Computed values

r2SCAN+rVV10 run on short-circuited Pt(001)/PbTiO3(001)/Pt(001) capacitor with a tetragonal P4mm film, N = 17 cation planes, TiO2-terminated, fcc Pt with the film's in-plane lattice constant, sharp-interface single-domain model, Al on all terminal cation sites of the top interface, upward polarization, plane numbering starting at the bottom interface (remark: not checked against measurements) finished: out-of-plane polar cation-anion offset in cation plane 7 = 0.29 Å, out-of-plane polar cation-anion offset in cation plane 8 = 0.38 Å, out-of-plane polar cation-anion offset in cation plane 9 = 0.29 Å, out-of-plane polar cation-anion offset in cation plane 10 = 0.38 Å, out-of-plane polar cation-anion offset in cation plane 11 = 0.29 Å, out-of-plane polar cation-anion offset in cation plane 12 = 0.38 Å